Calculated properties

## rhombohedral NiYO3 (R3c, #161), lattice fixed to that of BiNiO3
LDA results
total magnetic moment per atom: 0.1 Bohr magnetons per atom

## tetragonal ZrOS, ε = +3% along [110], all other strain components zero
PW91 results
calculated VBM–CBM gap: 0.9 eV